First-principles data

formula  space group  case  functional  remark  result  measured
γ-InSe  -  -  evGW0@r2SCAN  -  computed Eg^dir 1.433 eV  smallest direct gap 1.35 eV (rhombohedral)
TiTaCr₂C₄  R3̄m  constrained to the ZrTaCr₂C₄ lattice  PBEsol  -  nearest-neighbor distance averaged over all atoms 2.141 angstrom; average Ti-site bond length (6 nearest neighbors) 2.191 angstrom  -
NbMn₈Ni₃  P3m1  -  r2SCAN  doubtful  bulk modulus B0 48 GPa  -
Co₂Ni₂CuRu₂  Pm  -  HSE12  -  electronic density of states near the Fermi level (within about 0.4 eV) 0.310 states/eV per atom; spin polarization around the Fermi energy -17.19 %; maximum spin magnetic moment on a single atom 2.334 μ_B  -